Computed values

Q: What does r2SCAN+rVV10 give for a (010)-oriented Ba$_{4}$Si$_{3}$Br$_{2}$ surface in P2$_{1}$/c (Ba termination above Ba and Ba)?
A: The surface energy is 0.61 J/m^2.

Task: estimate the r2SCAN result for the (100) surface of AlSbO4 in I41md (ending in O over AlSbO2).
Answer: surface energy 1.43 J/m^2

Task: estimate the r2SCAN result for a (001)-oriented Sc$_{5}$BSe$_{4}$ surface in I4/m (Sc$_{5}$BSe$_{4}$ termination above Sc$_{5}$BSe$_{4}$).
Answer: surface energy 0.60 J/m^2

Task: estimate the r2SCAN result for a (001)-oriented AgPdF$_{5}$ surface in Immm (F termination above AgPdF$_{3}$).
Answer: surface energy 0.41 J/m^2

Q: What does r2SCAN give for the (11-2) surface of Sr2Mg(BO3)2 in C2/m (ending in 2 O over Sr)?
A: The surface energy is 0.70 J/m^2.

Task: estimate the r2SCAN result for a (10-11)-oriented ScMgAu$_{2}$Zn$_{2}$ surface in P-3m1 (a half-occupied layer of Sc termination above Zn).
Answer: surface energy 1.27 J/m^2

Task: estimate the r2SCAN result for a (110)-oriented Ni$_{2}$TiSn surface in Fm-3m (Ni$_{2}$TiSn termination above Ni$_{2}$TiSn).
Answer: surface energy 1.59 J/m^2

Task: estimate the r2SCAN+U result for the (241) surface of Mg3VO4 in Cmmm (ending in Mg3VO4 over Mg3VO4).
Answer: surface energy 2.39 J/m^2

Q: What does r2SCAN+rVV10 give for a (10-14)-oriented YAgTeS surface in R-3m (S termination above Ag)?
A: The surface energy is 0.50 J/m^2.

Q: What does r2SCAN give for a (010)-oriented cobalt sulfoantimonide surface in Pbca (Sb termination above Co)?
A: The surface energy is 0.90 J/m^2.

Q: What does r2SCAN+rVV10 give for a (101)-oriented BaLaO surface in P4/nmm (La termination above O)?
A: The surface energy is 0.57 J/m^2.

Q: What does r2SCAN give for a (001)-oriented CuGa$_{2}$AsSe$_{2}$ surface in I-4m2 (a half-occupied layer of Cu termination above Se)?
A: The surface energy is 0.35 J/m^2.